DFT results

excess chlorine atom in a-Ru50Ta50, mean over cells, most stable site half filled in equilibrium with ideal Cl2 gas / RPBE on rescaled r²SCAN geometries (remark: not checked against measurements; a site's energy may be too low, if the glass itself settled; a learned potential made the glass) / log₁₀(P_gas/1 bar) at T = 25 °C 49.7 / log₁₀(P_gas/1 bar) at T = 100 °C 41.6 / log₁₀(P_gas/1 bar) at T = 400 °C 27.1
excess oxygen atom in a-Ta50N32O18, mean over cells, most stable site half filled in equilibrium with ideal triplet O2 gas / PBEsol on rescaled r²SCAN geometries (remark: not checked against measurements; a learned potential made the glass) / log₁₀(P_gas/1 bar) at T = 25 °C -130.1 / log₁₀(P_gas/1 bar) at T = 100 °C -102.0 / log₁₀(P_gas/1 bar) at T = 400 °C -52.3
excess oxygen atom in a-Ru50Ta50, mean over cells, most stable site half filled in equilibrium with ideal triplet O2 gas / PBEsol on rescaled r²SCAN geometries (remark: not checked against measurements; a learned potential made the glass) / log₁₀(P_gas/1 bar) at T = 25 °C -102.0 / log₁₀(P_gas/1 bar) at T = 100 °C -79.6 / log₁₀(P_gas/1 bar) at T = 400 °C -40.0
excess oxygen atom in a-TaC, mean over cells, most stable site half filled in equilibrium with ideal triplet O2 gas / r²SCAN (remark: not checked against measurements; the glass itself settled at a site, which makes this unsure; a most stable site has a host atom moved to another place, and a lower one may have been missed; a learned potential made the glass) / log₁₀(P_gas/1 bar) at T = 25 °C -123.3 / log₁₀(P_gas/1 bar) at T = 100 °C -96.6 / log₁₀(P_gas/1 bar) at T = 400 °C -49.4
excess fluorine atom in a-WN, mean over cells, most stable site half filled in equilibrium with ideal F2 gas / r²SCAN (remark: not checked against measurements; a cell of the glass isn't fully settled; a learned potential made the glass) / log₁₀(P_gas/1 bar) at T = 25 °C -85.4 / log₁₀(P_gas/1 bar) at T = 100 °C -66.5 / log₁₀(P_gas/1 bar) at T = 400 °C -32.9
excess chlorine atom in a-Ti35Si22N43, mean over cells, most stable site half filled in equilibrium with ideal Cl2 gas / r²SCAN (remark: not checked against measurements; a most stable site has a host atom moved to another place, and a lower one may have been missed; the glass itself settled at a site, which makes this unsure; a learned potential made the glass) / log₁₀(P_gas/1 bar) at T = 25 °C -43.3 / log₁₀(P_gas/1 bar) at T = 100 °C -32.8 / log₁₀(P_gas/1 bar) at T = 400 °C -14.3
excess hydrogen atom in a-Ti42Si8N50, mean over cells, most stable site half filled in equilibrium with ideal H2 gas / PBEsol on rescaled r²SCAN geometries (remark: not checked against measurements; the glass itself settled at a site, which makes this unsure; a learned potential made the glass) / log₁₀(P_gas/1 bar) at T = 25 °C -14.6 / log₁₀(P_gas/1 bar) at T = 100 °C -10.3 / log₁₀(P_gas/1 bar) at T = 400 °C -2.7
excess chlorine atom in a-Ti42Si8N50, mean over cells, most stable site half filled in equilibrium with ideal Cl2 gas / RPBE on rescaled r²SCAN geometries (remark: not checked against measurements; a most stable site has a host atom moved to another place, and a lower one may have been missed; the glass itself settled at a site, which makes this unsure; a site's energy may be too low, if the glass itself settled; a learned potential made the glass) / log₁₀(P_gas/1 bar) at T = 25 °C -28.2 / log₁₀(P_gas/1 bar) at T = 100 °C -20.7 / log₁₀(P_gas/1 bar) at T = 400 °C -7.5
excess chlorine atom in a-Ta36Si14N50, mean over cells, most stable site half filled in equilibrium with ideal Cl2 gas / RPBE on rescaled r²SCAN geometries (remark: not checked against measurements; a most stable site has a host atom moved to another place, and a lower one may have been missed; the glass itself settled at a site, which makes this unsure; a learned potential made the glass) / log₁₀(P_gas/1 bar) at T = 25 °C -1.2 / log₁₀(P_gas/1 bar) at T = 100 °C 0.8 / log₁₀(P_gas/1 bar) at T = 400 °C 4.4
excess hydrogen atom in a-Pd80Si20, mean over cells, most stable site half filled in equilibrium with ideal H2 gas / PBEsol on rescaled r²SCAN geometries (remark: the same calculation in r2SCAN missed its lab check on diffusion barriers; a learned potential made the glass) / log₁₀(P_gas/1 bar) at T = 25 °C -6.6 / log₁₀(P_gas/1 bar) at T = 100 °C -4.1 / log₁₀(P_gas/1 bar) at T = 400 °C 0.5
an extra O atom in amorphous Ta50Si20N30, mean over cells, most stable site half filled in equilibrium with ideal triplet O2 gas / RPBE on rescaled r²SCAN geometries (remark: not checked against measurements; the glass itself settled at a site, which makes this unsure; a learned potential made the glass) / log₁₀(P_gas/1 bar) at T = 25 °C -83.6 / log₁₀(P_gas/1 bar) at T = 100 °C -64.9 / log₁₀(P_gas/1 bar) at T = 400 °C -31.9